When tetragonal FePt(001)/cubic RuAl(100) is calculated with r2SCAN+rVV10, the work of separation is 5.18 J/m², the shortest distance across is 2.41 Å and the contact potential is 0.00999 eV.

We ran r2SCAN+rVV10 on tetragonal TiAl(001)/cubic LuRh2(111) and found that its work of separation is 5.17 J/m², its shortest distance across is 2.30 Å and its contact potential is -0.566 eV.

We ran r2SCAN+rVV10 on P63/mmc Nb2AlC(0001) on Pbcn CaNb2O6(010) and found that its shortest distance across is 2.08 Å and its interface dipole is 0.681 eV.

We ran r2SCAN+rVV10 with HSE06 band edges on a vertical BiOCl/ZnPS3 heterostructure of monolayers and found that its electron barrier from the lower sheet into the upper is -1.35 eV.

We ran r2SCAN+rVV10 on Re(0001) in contact with LaAlO3(10−10) (remark: this method failed a lab check: a work of adhesion's change between two substrates) and found that its work of separation is 1.18 J/m², its work of adhesion (at most twice the metal's surface energy) is 1.18 J/m² and its contact angle is 129 degrees.

We ran r2SCAN+rVV10 with HSE06 band edges on the skutterudite IrAs3(110)/orthorhombic CaB2O4(001) interface and found that its valence offset (film less substrate) is 4.38 eV and its conduction offset (film less substrate) is -2.11 eV.

When Ag(001) on Nb2O5(111) (B-type pentoxide structure) is calculated with r2SCAN+rVV10, the spacing is 1.97 Å.

We ran r2SCAN+rVV10 on trigonal HfS2(0001)/orthorhombic Ag2GeS3(100) and found that its work of separation is 0.256 J/m², its shortest distance across is 3.27 Å and its interface dipole is -0.188 eV.

When the trigonal GeO2(10-10)/cubic Mg2Sn(111) interface is calculated with r2SCAN+rVV10 with HSE06 band edges, the valence offset (film less substrate) is -4.85 eV and the conduction offset (film less substrate) is 0.537 eV.

When Cmcm AgCuS(010) on F-43m GaAs(100) is calculated with r2SCAN+rVV10, the shortest distance across is 2.32 Å.

When the trigonal Ge2Sb2Te5(0001)/tetragonal AgAlS2(110) interface is calculated with r2SCAN+rVV10 with HSE06 band edges, the valence offset (film less substrate) is 1.54 eV and the conduction offset (film less substrate) is -1.32 eV.

When the trigonal CaMg2Sb2(0001)/α-Mg3Sb2(10-11) interface, coincidence cell 2 is calculated with r2SCAN+rVV10 with HSE06 band edges, the valence offset (film less substrate) is -0.290 eV and the conduction offset (film less substrate) is 0.367 eV.